DFT results

CH2CH(CH)O adsorbed on Mo(321)
functional: optB88-vdW//rev-vdW-DF2
remark: the same calculation in rev-vdW-DF2 missed its lab check
ΔE$_{form}$ with CH$_4$, H$_2$O and H$_2$ gases as the energy reference: 1.43 eV

LaAlO$_3$ (perovskite), (001) film at +3% biaxial strain, space group Imma, pseudocubic axes a ≤ b
functional: r²SCAN+rVV10
remark: this method missed its lab check; r2SCAN+rVV10 missed a lab check of how strain shifts anatase's soft mode
frequency of the a-polarised soft phonon: 141 1/cm
frequency of the soft mode polarized along b: 141 1/cm
c-axis soft-mode frequency: 171 1/cm
proportion of the ionic dielectric response along a arising from the soft phonon: 0.49
fraction of the b-axis ionic permittivity due to the soft mode: 0.49
fraction of the c-axis ionic permittivity due to the soft mode: 0.80

bare monoclinic ZrO2(-111), F atom (in C5HF6O2; bonded to C; one of 6 alike) of reacted hexafluoroacetylacetone (enol) (split into C5HF6O2 (on Zr) and H (on O)), coverage 0.75 per nm²
functional: r²SCAN ΔSCF on r²SCAN+rVV10 geometries
remark: not checked against measurements; other products may be lower
F 1s binding energy minus that of F bonded to C in gaseous hexafluoroacetylacetone at 1.34 Å from its non-hydrogen neighbor: -1.37 eV
initial-state part of the F 1s shift (relative to F bonded to C in gaseous Hhfac, 1.34 Å from its heavy neighbour): -0.04 eV
final-state (screening) part of the F 1s shift (relative to F bonded to C in gaseous Hhfac, 1.34 Å from its heavy neighbour): -1.33 eV

the reaction MoNI2* → MoI2* + N* on Mo/N-terminated β-Mo2N(001)
functional: rev-vdW-DF2
remark: this method missed its lab check; only an estimate, as no saddle converged
E$_{TS}$ − E$_{IS}$, with the adsorbed reactant as initial state: 1.19 eV